Simulation summary

Task: estimate the r2SCAN result for MnMo₃Ga₄ in P4/mmm (remark: not the ground state; doubtful: it includes the strain energy of another functional's geometry).
Answer: formation energy 0.05 eV atom⁻¹

Q: What does HSE12 give for ordered In₀.₈Ga₀.₂N in I4̄ (ε_biax = +2.4% in the (001) plane)?
A: The atomic volume is 14.7 A^3/atom.